DFT results

We ran DFT-PBEsol on the point defect Mg_C in carbon (Fd-3m) (neutral, 2 unpaired electrons) (remark: rough, as its spin state depends on the k-points; sensitive to a small gap between the defect's levels) and found that its radial force constant of the shortest Mg–C pair is 24.7 eV/Å² and its Mg–C stretching force constant for the 2nd to 4th nearest C atoms is 20.3 eV/Å².